Task: estimate the r²SCAN+rVV10 result for beryllium hydroxide (space group No. 19).
Answer: crystallographic density D_x 1.97 g/cm3, formation energy with respect to competing phases -3 meV per atom and E_coh 4.70 eV atom⁻¹
Experiment gives Be(OH)2 (P212121) a density of 1.924 g/cm³ and a cohesive energy of 4.4924 eV per atom (single crystal, atomization enthalpy at 298.15 K).